Calculated properties

Task: estimate the DFT-HSE06 result for N_O in a-InGaZnO₄ (n-type limit (E_F at the CBM), chemical potentials set by ½N₂ and ½O₂, original first shell of the O site: Ga at 2.02 Å, In at 2.11, 2.16 and 2.29 Å) (remark: a learned potential made the glass; not checked against measurements, and a related check on crystals missed; a single hole may be bound too weakly; one site in one model).
Answer: formation energy (charge 0) 5.12 eV